Computed values

When hexagonal ScTi₂Zn₆ [P6/mmm, hexagonal] is calculated with r2SCAN, the unit-cell parameter a is 7.365 angstrom, the lattice constant c is 2.979 angstrom, the crystal density is 6.324 g cm⁻³, the mean NN distance is 2.557 angstrom and the shortest interatomic contact is 2.399 angstrom.
We ran r2SCAN on Sn_In (site 2 of 4) in monoclinic In₄AlPSb₄ [Cm, monoclinic] (substitution level 1/12) and found that its unit-cell parameter a is 14.76 angstrom, its lattice parameter b is 4.550 angstrom, its lattice constant c is 10.96 angstrom, its average of the 4 shortest interatomic distances from the doping site is 2.795 angstrom and its change in average atomic volume is 0.808 %.
We ran r2SCAN on Sn substituting for Sb (site 4 of 6) in In2GaSb3 [P3m1] (1 in 18) and found that its unit-cell parameter a is 4.512 angstrom, its lattice constant c is 22.53 angstrom, its average of the 4 shortest interatomic distances from the doping site is 2.744 angstrom and its change in average atomic volume is -0.059 %.
We ran r2SCAN on Sn_Mn in cubic MnAl [Pm-3m, cubic] (substitution level 1/16) and found that its unit-cell parameter a is 3.054 angstrom, its average of the 8 shortest interatomic distances from the doping site is 2.783 angstrom and its change in average atomic volume is 2.269 %.
When monoclinic Ta₂Te₂Se [C2/m, monoclinic] is calculated with r²SCAN+D3(BJ), the unit-cell parameter a is 13.95 angstrom, the lattice parameter b is 3.471 angstrom, the lattice constant c is 11.96 angstrom, the crystal density is 9.360 g cm⁻³, the mean NN distance is 2.676 angstrom and the interaxial angle β in the conventional cell is 121.4 deg.
When 2H-WS₂ is calculated with r²SCAN+D3(BJ), the unit-cell parameter a is 3.169 angstrom, the lattice constant c is 12.39 angstrom, the crystal density is 7.640 g cm⁻³, the mean NN distance is 2.405 angstrom and the mean interatomic distance between sulfur and its 3 nearest neighbouring atoms is 2.405 angstrom. As measured, it has a = 3.16, c = 12.3 Å (C7) and a density of 7.6 g/cm³.
We ran PBEsol on Ge_O (next to 1 Ti) in monoclinic BaTiO₃ [Pm, monoclinic] (substitution level 1/18) and found that its unit-cell parameter a is 4.441 angstrom, its lattice parameter b is 3.872 angstrom, its lattice constant c is 4.073 angstrom, its ⟨dNN⟩ at the dopant site is 2.393 angstrom and its change in average atomic volume is 10.64 %.
We ran r2SCAN on Br_Te in tetragonal ScSbTe [I4/mmm, tetragonal] (substitution level 1/10) and found that its unit-cell parameter a is 4.186 angstrom, its lattice constant c is 17.62 angstrom, its average of the 5 shortest interatomic distances from the doping site is 3.162 angstrom and its change in average atomic volume is -0.243 %.
We ran r²SCAN+rVV10 on Ga_Ge (site 1 of 3) in rhombohedral ordered Sn₀.₄Ge₀.₆Te [R3m, rhombohedral] (Ga doping level: 8.33%) and found that its unit-cell parameter a is 4.264 angstrom, its lattice constant c is 55.14 angstrom, its average of the 6 shortest interatomic distances from the doping site is 3.037 angstrom and its change in average atomic volume is -0.474 %.
We ran HSE06 on Se_S (site 2 of 2) in monoclinic Ag₂Al₂S₃Te [C2, monoclinic] (Se doping level: 5.56%) and found that its unit-cell parameter a is 12.10 angstrom, its lattice parameter b is 5.841 angstrom, its lattice constant c is 6.036 angstrom, its average of the 4 shortest interatomic distances from the doping site is 2.553 angstrom and its change in average atomic volume is 0.703 %.
When tetragonal Pd₄Ni [I4/mmm, tetragonal] is calculated with r2SCAN, the unit-cell parameter a is 2.752 angstrom, the lattice constant c is 18.75 angstrom, the crystal density is 11.33 g cm⁻³, the mean NN distance is 2.644 angstrom and the shortest interatomic contact is 2.573 angstrom.
We ran r2SCAN on tetragonal La₄AsTe₇ [P-4m2, tetragonal] and found that its unit-cell parameter a is 4.480 angstrom and its lattice constant c is 18.77 angstrom.
When Br_O in delafossite AgGaO₂ [R-3m, rhombohedral] (Br doping level: 7.14%) is calculated with r2SCAN, the unit-cell parameter a is 3.023 angstrom, the lattice constant c is 19.53 angstrom, the average of the 4 shortest interatomic distances from the doping site is 2.504 angstrom and the change in average atomic volume is 7.032 %.
We ran r2SCAN on delta3-MoN and found that its unit-cell parameter a is 5.735 angstrom and its lattice constant c is 5.642 angstrom. When it is measured, a = 5.725, c = 5.608 Å (hexagonal, superstructure cell with doubled axes).
When Al substituting for Zn (site 1 of 2) in Mg8LaZn4 [I4/mmm] (1 in 16) is calculated with PBEsol, the unit-cell parameter a is 9.735 angstrom, the lattice constant c is 5.501 angstrom, the average of the 10 shortest interatomic distances from the doping site is 2.892 angstrom and the change in average atomic volume is 0.295 %.
We ran r2SCAN on tetragonal Mg₈YZn₄ [I4/mmm, tetragonal] and found that its unit-cell parameter a is 9.740 angstrom and its lattice constant c is 5.409 angstrom.